Calculated properties

| compound | space group | case | functional | remark | result |
|---|---|---|---|---|---|
| ordered In₀.₅Ga₀.₅S₀.₂₅Se₀.₇₅ | P3m1 | - | r²SCAN+D3(BJ)-ATM | - | computed largest eigenvalue gap in the neighborhood of the Fermi level 0.949 eV; computed electronic gap between occupied and empty levels 0.949 eV |
| HfZrTiSe₆ | - | Se_{Hf} (q = 0) center in a sheet, periodic cell with 36 atoms | HSE06 | - | computed largest eigenvalue gap in the neighborhood of the Fermi level 1.077 eV; computed electronic gap between occupied and empty levels 1.077 eV |
| gamma-Ge3N4 | Fd-3m | C substituting for N, 12.5% C | B3LYP | doubtful: the moment doesn't fit the electron count, so bands are partly filled on this k-mesh | computed largest eigenvalue gap in the neighborhood of the Fermi level 1.331 eV; computed electronic gap between occupied and empty levels 0.000 eV; net magnetic moment of the simulation cell (spin only) 0.848 μ_B; maximum site-projected spin moment 0.269 μ_B |
| BaMg₂Bi₂ | P3̄m1 | Cs_{Ba} center, on 1 of 6 sublattice sites | PBE | - | computed largest eigenvalue gap in the neighborhood of the Fermi level 0.463 eV; computed electronic gap between occupied and empty levels 0.000 eV |